Calculations on Ba1 O6 Pb2 Te1 (R-3) with r2SCANh yield a net magnetization of 0.00 Bohr magnetons per atom.

With DFT-r2SCAN, we obtain for Fe6 Mn2 Sc1 Ti3 (P3m1) a maximum on-site magnetic moment of 2.86 Bohr magnetons, a net magnetization of 0.94 T and an absolute value of the spin polarization at E_F of 33 %.